Simulation summary

Compound  System  Functional  Remark  Result
Mg substituting for Sc at the Σ5 (310)[001] symmetric tilt grain boundary in L1_2-Al3Sc  one solute per 1.06 nm² of GB, occupying the Sc site that is most compressed  r²SCAN  not checked against measurements  solute binding energy relative to a substitutional site in bulk Al3Sc, negative if bound -0.12 eV
Al-site Co at the commensurate Al3Sc(111)/TaN(0001) heterointerface, with TaN in the WC structure type and Ta-terminated  substitutional on Al (1.1 Å from the interface plane, one solute per 0.87 nm²), 1:4 commensurate cells, misorientation 0°, TaN strains -1.6% and -1.6%  r²SCAN  not checked against measurements; an idealized interface, with no sites tried inside the TaN  solute binding energy relative to a substitutional site in bulk Al3Sc, negative if bound 0.62 eV
W substituting for Al at the coincidence interface of Al3Sc(111) with two sheets of graphene  solute density one per 0.87 nm², 3:16 coincidence cell, 30° rotation, graphene strained by 1.8% and 1.8%  rev-vdW-DF2  not checked against measurements; an idealized interface, with no sites tried inside the graphene  solute segregation energy to the energetically preferred site from a substitutional site in bulk Al3Sc (negative if bound) 0.14 eV